Calculations on interstitial He at the antiphase boundary on (110) in indium arsenide (InAs) [F-43m] (with an in-plane translation away from the ideal structure, q = 0) with r2SCAN (remark: not checked against measurements) yield a segregation energy for the most stable site in the planar fault, with negative values meaning binding of -0.006 eV and an E<sub>seg</sub> at the most stable site near the fault, negative for binding of -0.036 eV.

Calculations on the gas-phase dissociative electron attachment e⁻ + EtSH → CH3CH2S + H⁻ (parent molecule: ethanethiol) with ωB97M-V//ωB97X-D3(BJ) (remark: not checked against measurements) yield a reaction threshold energy from thermochemistry at 0 K of 2.91 eV.

With rev-vdW-DF2, we obtain for Pt substituting for Se in free-standing monolayer 2H-WSe<sub>2</sub> a favoured charge state q for E<sub>F</sub> in the middle of the gap of 0.00 e.

Calculations on Al substituting for Ti at the coincidence interface of C54 TiSi2(001) with Ru(0001) (interfacial solute concentration 1 atom per 0.79 nm², surface meshes matched 1:3, azimuthal rotation 29.9°, epitaxial strains in Ru of 2% and 1.4%, Miller indices for a < b < c) with r2SCAN (remark: this method missed its lab check; an idealized interface, with no sites tried inside the Ru; the conductor would break within itself first) yield an effect of solute on work of separation, per solute atom, Rice-Wang (positive = cohesion-enhancing, negative = embrittling), Ru-side fracture surface carrying the solute of -0.52 eV and a W<sub>sep</sub>(segregated) − W<sub>sep</sub>(clean), solute on the Ru free surface of -0.11 J m⁻².